Q: What does PBEsol give for MgHfZnGa (Pmmm) (on the lattice of MgTiZnGa) (remark: without LO-TO splitting)?
A: The highest phonon wavenumber at q = 0 (without LO–TO splitting) is 334 cm-1.

Task: estimate the r²SCAN result for trigonal ScNaS₂ (P3̄m1, no. 164).
Answer: average κ_L at room temperature 6.810 W/(m·K), lattice thermal conductivity perpendicular to the c axis at room temperature 8.697 W/(m·K), lattice thermal conductivity parallel to c (300 K) 3.035 W/(m·K) and κ_l,avg (300 K, no isotope scattering) 6.838 W/(m·K)